crystal; case; method; remark; Gibbs free energy of association of the separated reactants into the reactant complex at 25 °C [kJ/mol]; Gibbs energy of activation Δ‡G for TS1 measured from the isolated reactants (formation of the Ga-O bond, 25 °C) [kJ/mol]; Gibbs free energy of the intermediate (bond intact, new non-water ligand on the metal) relative to the separated reactants at 25 °C [kJ/mol]; Gibbs energy at 25 °C of the second transition state, where the gallium–nitrogen bond breaks, referenced to infinitely separated reactants [kJ/mol]; relative free energy of the product complex (PC) at 25 °C, with the sum of the isolated reactants set to zero [kJ/mol]
aqueous-phase reaction Ga(NH₂)₂(NH₃)-NHGa(NH₂)₂(NH₃) + H₂O₂ breaking the Ga-N bond but not the O-O bond of H₂O₂ (cluster model of GaN); 3 further explicit waters, etchant at 1 mol/L, a path on which the metal first binds the new group; ωB97M-V/SMD//B3LYP-D4; "this method missed its lab check; includes the metal's uptake of water; the metal may hold too few waters; forms with a further bridge, which can be much lower, were left out"; -129.3; -99.0; -132.1; -87.2; -136.6